Computed values

## monoclinic Rb3La2NdTe6 (rubidium lanthanum neodymium telluride) (C2/m)
r2SCAN+rVV10 results
distance to the next valence band: 0.00 eV

## monoclinic LaAl3O6 (lanthanum aluminum oxide) (C2/c)
DFT (r2SCAN) results
distance to the next valence band: 0.06 eV

## monoclinic Na3TlCl6 (sodium thallium chloride) (C2)
r2SCAN+rVV10 results
distance to the next valence band: 0.02 eV

## orthorhombic Th(SO4)(OH)2 (Pnma)
DFT (r2SCAN) results
distance to the next valence band: 0.00 eV

## monoclinic NpO3F2 (C2/m)
r2SCAN+rVV10 results
distance to the next valence band: 0.00 eV

## monoclinic LiMgBeH5 (lithium magnesium beryllium hydride) (C2/c)
DFT (r2SCAN) results
distance to the next valence band: 0.58 eV

## trigonal Fr3Bi2Cl9 (francium bismuth chloride) (P-3m1)
r2SCAN+rVV10 results
distance to the next valence band: 0.96 eV

## monoclinic BiSnF7 (bismuth tin fluoride) (P2_1/c)
DFT (r2SCAN) results
distance to the next valence band: 0.19 eV

## trigonal RaMg2Sb2 (radium magnesium antimonide) (P-3m1)
r2SCAN+rVV10 results
distance to the next valence band: 0.00 eV

## K2PbZnCl6 (R-3)
r2SCAN+rVV10 results
distance to the next valence band: 0.83 eV

## trigonal Li4TlBr5 (lithium thallium bromide) (P3m1)
r2SCAN+rVV10 results
distance to the next valence band: 0.29 eV

## monoclinic C18H4N2O4 (P2_1/c)
r2SCAN+rVV10 results
distance to the next valence band: 0.00 eV

## P (Amm2)
r2SCAN+rVV10 results
distance to the next valence band: 0.62 eV

## orthorhombic Dy3GaS6 (dysprosium gallium sulfide) (Cmc2_1)
DFT (r2SCAN) results
distance to the next valence band: 0.02 eV

## trigonal RbPbTmBr6 (rubidium lead thulium bromide) (P312)
r2SCAN+rVV10 results
distance to the next valence band: 0.44 eV

## orthorhombic ordered Cs0.25K0.75Br (Cmmm)
r2SCAN+rVV10 results
distance to the next valence band: 0.00 eV

## orthorhombic K2AgNbS4 (potassium silver niobium sulfide) (Fddd)
r2SCAN+rVV10 results
distance to the next valence band: 0.00 eV

## monoclinic SnCl4·3H2O (P2_1/c)
r2SCAN+rVV10 results
distance to the next valence band: 0.00 eV

## trigonal calcium metatantalate (P-31m)
DFT (r2SCAN) results
distance to the next valence band: 0.00 eV

## monoclinic lithium terbium tetraphosphate (C2/c)
DFT (r2SCAN) results
distance to the next valence band: 0.00 eV

## orthorhombic MgCuH3 (magnesium copper hydride) (Ama2)
DFT (r2SCAN) results
distance to the next valence band: 0.92 eV

## Y3InO6 (R-3)
DFT (r2SCAN) results
distance to the next valence band: 0.00 eV

## orthorhombic Sr6Br5Cl7 (Amm2)
r2SCAN+rVV10 results
distance to the next valence band: 0.00 eV

## triclinic C12H14N2O3S (P-1)
r2SCAN+rVV10 results
distance to the next valence band: 0.19 eV